Simulation summary

PrPd2Si2 in I4/mmm, (100) surface, 4.1 Å film
functional: GAM
remark: not the ground state
work function: 3.9 eV

Ba-Mg-Pt-Au compound BaMg2PtAu in I4mm, (1 0 0) slab, 8.7 Å thick film
functional: r²SCAN
work function: 3.2 eV

Ta2NbP, (010) film, about 14 Å thick (on the ordered crystal's own axes), with V for the outermost Nb
functional: r²SCAN
work function: 4.6 eV

platinum vanadium telluride (PtV2Te6), As on the Te site (next to 1 Pt and 2 V) in a sheet, 1 in every 18 substituted
functional: r²SCAN
work function: 5.1 eV

V-W-Mo compound V2WMo2 in R-3m, (10-11) slab, 3.6 Å thick film
functional: r²SCAN
work function: 3.7 eV

Pt-Ag compound Pt7Ag6 in R-3m, (10-11) slab, 9.0 Å thick film
functional: HISS
work function: 4.5 eV

Fe4CoPt3 in I4/mmm, (100) surface, 9.4 Å film
functional: PBEsol
work function: 4.9 eV

silver gold sulfide (AgAuS2) in C2/m, (0 1 0) slab, 3.6 Å thick film
functional: HISS
work function: 6.3 eV

MnP-type RhSb, (0 0 1) slab, 9.5 Å thick film
functional: r²SCAN+SOC
work function: 4.7 eV

titanium vanadium carbide (TiVC) in I-42d, (1 1 0) slab, 7.3 Å thick film
functional: r²SCAN
remark: doubtful: the cells may be in different spin or electronic states, so their differences needn't come from the stated change
work function: 3.2 eV

Sr-Rh-Ag compound Sr4RhAg2 in C2/m, (1 1 0) slab, 13.2 Å thick film
functional: HSE06
work function: 2.6 eV

hafnium niobium cobalt silicide (HfNbCoSi2) in C2/m, (0 1 0) slab, 5.7 Å thick film
functional: r²SCAN+rVV10
work function: 4.4 eV